Calculated properties

sphalerite (zinc sulfide) by r²SCANh => calculated band gap E_g 3.37 eV [experimental value: band gap 3.84 eV (β, zincblende)]
ordered Zr0.75Ti0.25O2(21-1) surface [P-1] by r2SCAN => surface energy per unit area 1.13 J/m^2
TmCu4Ge2 (thulium copper germanide) [P42/mnm] by RPBE => RPBE-calculated hydrogen adsorption energy ΔE_H* -0.20 eV
ordered MgTe0.25S0.75 [Pm-3m] by HSE06 => calculated minimum direct band gap 2.67 eV